Calculated properties

La2Lu4IrTe2 (lanthanum lutetium iridium telluride) (Amm2, #38)
functional: MACE-MPA-0 (machine-learned potential)
remark: doubtful: the cell and its end members may not have kept one structure
E_mix (ref. La6IrTe2 and Lu6IrTe2, both P-62m): 97.51 meV/atom